Compound & Space group & System & Theory & Result \\
\hline
In2 P1 Te1 & Imma, No. 74 & at p = 4 GPa & r2SCAN+D3(BJ) & longest distance from P to its first shell of neighbours 2.670 Å; change in volume -9.602 % \\
Sn4Se3S & Pm-3m & - & optB88-vdW & longitudinal speed of sound in a polycrystal 4.067 km/s; transverse speed of sound in a polycrystal 2.310 km/s; elastic Debye temperature 251.8 K \\
PtInTl & F-43m & on the lattice of PtInAl & r2SCAN & calculated band gap 0.00 eV \\
Mg6Mn16Ge6Si & Fm-3m & - & PBE & formation energy -0.07 eV/atom \\